Calculated properties

RaAgSF (space group P4/nmm) by HSE06 => ΔH_f -2.10 eV per atom